Computed values

Compound; Case; Theory; Remark; Result
MoBr2 + H → MoBr + HBr reaction with all species adsorbed on Mo(321); -; RPBE//rev-vdW-DF2; this method puts whole depositions too far uphill; surface reaction energy ΔE, each adsorbate in its own cell 2.35 eV
Si(001)-(2×1)-H surface with the in-plane lattice strained −3.0% from its unstrained value; "reaction C (second layer) + Si (top layer) → C (top layer) + Si (second layer) (direct exchange between the top two layers; the two bonded atoms swap places directly, with no adatom or vacancy to help), in-plane supercell area 2.22 nm²"; rev-vdW-DF2//r2SCAN+rVV10; not checked against measurements; ΔE_rxn -0.14 eV
the reaction CH3NCH2* → CH2NCH2* + H* on N/Ti-terminated TiN(100); -; optB88-vdW//rev-vdW-DF2; not checked against measurements; surface reaction energy ΔE, each adsorbate in its own cell 0.74 eV
RuO(C6H6)(a) → Ru(C6H6)(a) + O(a) on the Ru(0001) facet; -; RPBE//rev-vdW-DF2; this method puts whole depositions too far uphill; surface reaction energy ΔE, each adsorbate in its own cell -1.18 eV